crystal & space group & case & theory & remark & result \\
\hline
Sr$_{3}$V$_{2}$Se$_{7}$ & I4/mmm, no. 139 & - & PBEsol+SOC & - & electronic density of states near the Fermi level (within about 0.4 eV) 0.591 states/eV per atom; highest spin moment of any atom 1.226 μB; magnitude of the largest atomic orbital magnetic moment 0.022 μB \\
NbWCoCu & Pmm2 & on the lattice of NbWIrCu & r²SCAN & - & electronic density of states near the Fermi level (within about 0.2 eV) 0.761 states/eV per atom; Fermi velocity averaged over the Fermi surface 3.386 10⁵ m/s \\
ordered Zr$_{0.75}$Ti$_{0.25}$Se$_{2}$ & P$\bar{4}$3m, no. 215 & - & GGA-PBEsol & - & V/N 22.7 A^3/atom \\
carbon dioxide-III & - & - & r²SCAN & - & electron effective mass m* 0.71 m0 \\
Ti$_{2}$VRuN$_{4}$ & P$\bar{6}$m2, no. 187 & - & PET-OMat-S (machine-learned potential) & - & V/N 9.6 A^3/atom \\
C$_{26}$H$_{26}$S$_{2}$ & P$\bar{1}$, no. 2 & at 4 GPa & r2SCAN+D3(BJ) & - & lowest zone-center optical phonon frequency (negative if imaginary) 83.27 cm⁻¹ \\
W$_{2}$CoPd$_{2}$Si$_{4}$ & P3m1, no. 156 & - & HSE & - & V/N 14.9 A^3/atom \\
MgCd2Y3Au2Ag & Ama2 & - & PET-MAD-S 1.6 (machine-learned potential) & - & polycrystalline shear wave velocity 1.822 km/s; elastic-constant Debye temperature T$_{D}$ 214.9 K \\
CdMg$_{2}$S$_{2}$Se & R3m, no. 160 & - & PET-OMAD-S (machine-learned potential) & - & formation energy -1.11 eV atom⁻¹ \\
YAgSn & P6$_{3}$mc, no. 186 & (0001)-plane biaxial strain: +2.4% & GGA-PBEsol & - & electronic density of states near the Fermi level (within about 0.2 eV) 0.189 states/eV per atom; energy difference ΔE with respect to the unstrained lattice 15.26 meV/atom; average of the two in-plane principal stresses (tension taken as positive) 4.274 GPa \\
Sb2O3 & P21/m & at 8 GPa & LDA (VWN) & doubtful & hole conductivity effective mass (directional harmonic mean) 0.818 m0 \\
C$_{5}$H$_{4}$F$_{2}$OS$_{2}$ & C2/c, no. 15 & - & DD-r2SCANH+SOC & - & computed smallest direct gap 6.374 eV \\